Computed values

Q: What does GGA-PBEsol give for Cu impurity at the bcc W Σ9 (114)[1-10] symmetric tilt GB (solute coverage 1.17 atoms/nm²) (remark: the same calculation in r2SCAN missed its lab check)?
A: The segregation energy from its most stable site in bulk W (negative if bound) (most stable site) is -1.17 eV.